Computed values

formula  space group  functional  remark  result
Hf₂PPt  P2₁/m  r²SCAN  -  Hf 5d electron count per atom (filled states) 3.1; centre of gravity of the occupied Hf 5d states with respect to the Fermi energy -2.83 eV; Pt 5d electron count per atom (filled states) 8.7; centre of gravity of the occupied Pt 5d states with respect to the Fermi energy -4.45 eV; P 3p electron count per atom (filled states) 3.8; centre of gravity of the occupied P 3p states with respect to the Fermi energy -4.60 eV
Cu₂GaS₂Te  Cc  r²SCAN  -  mean atomic volume 21 A^3/atom
SrVSi2O6  C2/c  r²SCAN+U  -  modulus of elasticity in shear 67.3 GPa; tensile modulus 171 GPa; Poisson ratio (ν) 0.27; mass per unit volume 4.07 g cm⁻³; bulk modulus of elasticity 122 GPa; universal elastic anisotropy index 0.58
SrMgSbBr  R-3m  HSE06  -  calculated band gap E_g 2.1 eV
BiCd₃GaO₆  R3m  r²SCAN  -  electric field gradient (EFG) V_zz at bismuth nuclei 15.9 ×10²¹ V/m²; (V_xx − V_yy)/V_zz at the Bi site 0.00; magnitude of C_Q(Bi) 162 MHz; highest NQR transition frequency for Bi 27.0 MHz; electric field gradient (EFG) V_zz at gallium nuclei -15.2 ×10²¹ V/m²; (V_xx − V_yy)/V_zz at the Ga site 0.00
Tb(SO4)F·H2O  P21/c  r²SCAN  -  energy separation between the two highest valence bands 0.00 eV
Cl₄Zr  Pca2₁  r²SCAN+rVV10  -  elastic constant C11 39.6 GPa; elastic constant C12 10.5 GPa; elastic constant C13 4.2 GPa; elastic constant C22 21.4 GPa; elastic constant C23 5.4 GPa; elastic constant C33 23.5 GPa
Cu2MgSbS4  I-42m  r²SCAN  metallic, and in good metals electrons carry most of the heat  Pugh's ductility index (B/G) 8.14; longitudinal wave speed c_L 4.43 km s⁻¹; transverse sound velocity 1.44 km s⁻¹; average speed of sound 1.64 km s⁻¹; θ_Debye 176 K; minimum lattice thermal conductivity 0.53 W/m·K
Ru3Al2B2  Cmmm  r²SCAN  -  avg. Bader vol. (Ru) 18.0 Å3; avg. Bader vol. (Al) 4.8 Å3; avg. Bader vol. (B) 7.1 Å3
Sb₅Y₄Zr  I4/mmm  r²SCAN+rVV10  -  electric field gradient (EFG) V_zz at zirconium nuclei -5.35 ×10²¹ V/m²; (V_xx − V_yy)/V_zz at the Zr site 0.00; magnitude of C_Q(Zr) 22.8 MHz; highest NQR transition frequency for Zr 6.83 MHz
CsMoO₇P₂  P2₁/c  r²SCAN+U  -  largest sphere-integrated spin magnetisation 1.76 μB; altermagnetic stabilisation energy, min E_other − min E_AM -0.6 meV per magnetic atom
GeSe₄Yb₂  P2₁/m  r²SCAN+rVV10  -  formation energy from the elements -1.3 eV per atom